{"formula": "bilayer of WSSe (Se-W-S from the bottom) on MoSSe (Se-Mo-S from the bottom) sliding from AbA BaB to AbA CbC stacking", "case": "anion positions in capital letters, lowest plane first, strained to remove the lattice mismatch", "xc": "r²SCAN+rVV10", "remark": "not checked against measurements", "switchable out-of-plane polarization P_2D (half the absolute change in dipole per area) [pC/m]": 0.061, "interlayer Eb (AbA BaB) [meV Å⁻²]": 22.05, "interlayer sliding barrier starting from the AbA BaB configuration [meV per unit cell]": 23.42, "energy barrier per unit area for sliding out of AbA BaB stacking [meV Å⁻²]": 2.582, "energy barrier Eb for sliding away from the AbA CbC registry [meV per unit cell]": 4.64, "maximum interlayer shear stress for sliding out of AbA BaB stacking [MPa]": 562}